Calculated properties

Formula	Symmetry	System	Functional	Remark	Result
ZnPt₆Sb	P4/mmm, No. 123	-	DFT-HSE06	-	density of states within about 0.4 eV of the Fermi level 0.392 states/eV per atom
Al₂Cu₉Sc	C2/m, No. 12	neutral copper on the aluminum site, cell size N_atoms = 36	DFT-PBEsol	-	density of states within about 0.4 eV of the Fermi level 0.467 states/eV per atom
In₂Ag₂Ba(100) surface	P4/nmm, No. 129	9.5-Å-thick slab	DFT-HSE06	-	calculated band gap 0.00 eV
AgCuNa₁₀As₄	P2/m, No. 10	-	M06-HF	-	onset of strong absorption (10 per μm) 5.688 eV; reflectance at 589 nm 12.78 %; refractive index at 589 nm 2.113; extinction coefficient at 589 nm 0.000; refractive index at 193 nm 3.191; extinction coefficient at 193 nm 1.282
Cu₂RhBa(112̄0) surface	R3̄m, No. 166	8.5-Å-thick slab	rev-vdW-DF2	doubtful: it includes the strain energy of another functional's geometry	surface energy 1.16 J/m²
NiCoSi	Pnma, No. 62	substitutional molybdenum on the cobalt site, 1 of 8 replaced	DFT-r2SCAN	-	density of states within about 0.4 eV of the Fermi level 0.802 states/eV per atom
UIr2Si2	P4/nmm	(100) surface, 4.1 Å film	rVV10	not the ground state; doubtful: it includes the strain energy of another functional's geometry	surface energy 1.88 J/m²
Zn₃MgSSe₃	Cm, No. 8	-	DFT-r2SCAN	-	calculated widest gap near the Fermi level 2.286 eV; calculated gap between filled and empty levels 2.286 eV
NiMn₂PdPt₂Fe₂	C2/m, No. 12	-	SOGGA	-	magnetic moment 1.68 μB per atom
RhZrP	Pnma, No. 62	substitutional gold on the rhodium site, 1 of 8 replaced	TM	-	density of states within about 0.4 eV of the Fermi level 0.411 states/eV per atom
Zn₂RuLa₄	C2/m, No. 12	-	r²SCAN+rVV10	-	formation energy -0.28 eV per atom
TaHf2S4TeSe	Cm	-	rVV10	-	volume 23.7 Å³ per atom